Computed values

When Ta2ZnAl (I4/mmm) is calculated with HSE06 (remark: doubtful), the average electron speed at the Fermi level is 5.765 10⁵ m/s.
When tetragonal Sr2Sc (I4/mmm, No. 139) is calculated with PBEsol, the average electron speed at the Fermi level is 1.325 10⁵ m/s, the Voigt–Reuss–Hill shear modulus is 10.68 GPa, the Young's modulus E in the Hill approximation is 26.90 GPa, the C11 is 32.81 GPa, the C12 is 11.16 GPa and the C13 is 15.91 GPa.
When orthorhombic WPt (Pmma, No. 51) is calculated with PBEsol, the average electron speed at the Fermi level is 4.020 10⁵ m/s, the Voigt–Reuss–Hill shear modulus is 164.3 GPa, the Young's modulus E in the Hill approximation is 422.8 GPa, the νH is 0.287, the longitudinal sound velocity vl (polycrystalline) is 5.128 km/s and the polycrystalline transverse sound velocity is 2.805 km/s.
We ran r2SCAN on RuAgZn2 (P4/mmm) (on the lattice of RuCuZn2) (remark: doubtful) and found that its average electron speed at the Fermi level is 5.747 10⁵ m/s.
When cubic InYAuAg (F-43m, No. 216) is calculated with rSCAN (remark: doubtful), the average electron speed at the Fermi level is 7.975 10⁵ m/s.
When tetragonal Hf2ZrRh (P4/mmm, No. 123) is calculated with r2SCAN (remark: doubtful), the average electron speed at the Fermi level is 3.191 10⁵ m/s.
We ran PBEsol on rhombohedral Sn2AsS (R-3m, No. 166) (remark: doubtful) and found that its average electron speed at the Fermi level is 6.749 10⁵ m/s.
When La2OsPd (Amm2) is calculated with r2SCAN (remark: doubtful: two programs disagree under PBEsol), the average electron speed at the Fermi level is 4.084 10⁵ m/s.
We ran HSE06 on orthorhombic CaLaCoCu (Amm2, No. 38) (remark: doubtful) and found that its average electron speed at the Fermi level is 3.886 10⁵ m/s.
When tetragonal NbCu2 (I4/mmm, No. 139) is calculated with WC (remark: doubtful), the average electron speed at the Fermi level is 5.064 10⁵ m/s.
When cubic CeAu2Mg (Fm-3m, No. 225) is calculated with PBEsol (remark: doubtful), the average electron speed at the Fermi level is 1.944 10⁵ m/s.
We ran PBEsol on cubic Cr2MoFe (Fm-3m, No. 225) (constrained to the V2MoFe lattice) (remark: doubtful) and found that its average electron speed at the Fermi level is 1.886 10⁵ m/s.
We ran BEEF-vdW on L12 CrPt3 (Pm-3m, No. 221) (-0.75% (001) biaxial strain) (remark: doubtful) and found that its average electron speed at the Fermi level is 2.762 10⁵ m/s.
When hcp gold is calculated with TM (remark: doubtful), the average electron speed at the Fermi level is 13.02 10⁵ m/s.
When Sc2PtAg (P4/mmm) is calculated with HSE06, the average electron speed at the Fermi level is 7.163 10⁵ m/s.
When BaAl3 (Pmmm) is calculated with r2SCAN (remark: doubtful), the average electron speed at the Fermi level is 8.179 10⁵ m/s.
We ran LDA on orthorhombic TaGe (Cmcm, No. 63) (remark: doubtful) and found that its average electron speed at the Fermi level is 3.571 10⁵ m/s.
We ran HSEsol+SOC on tetragonal TaZn3 (P4/mmm, No. 123) (remark: doubtful) and found that its average electron speed at the Fermi level is 7.538 10⁵ m/s.
When cubic TaMoW2 (Fm-3m, No. 225) (constrained to the TaNbW2 lattice) is calculated with rMS-RPBEl (remark: doubtful), the average electron speed at the Fermi level is 7.984 10⁵ m/s.
We ran PBEsol on alpha-VIr (uniaxial [100] strain of -1.5%, laterally clamped) and found that its average electron speed at the Fermi level is 2.821 10⁵ m/s, its E_strain is 4.308 meV atom⁻¹ and its uniaxial stress (+ tensile, − compressive) is -7.283 GPa.
We ran optPBE-vdW on tetragonal BaLa2Cd (P4mm, No. 99) (remark: doubtful) and found that its average electron speed at the Fermi level is 2.607 10⁵ m/s.
We ran LAK on tetragonal Zr2ReRh (P4/mmm, No. 123) (remark: doubtful) and found that its average electron speed at the Fermi level is 4.981 10⁵ m/s.
When orthorhombic YPd (Cmcm, No. 63) is calculated with r2SCAN (remark: doubtful), the average electron speed at the Fermi level is 4.761 10⁵ m/s.
When cubic Cu3Cd (Pm-3m, No. 221) is calculated with N12-SX (remark: doubtful), the average electron speed at the Fermi level is 14.73 10⁵ m/s.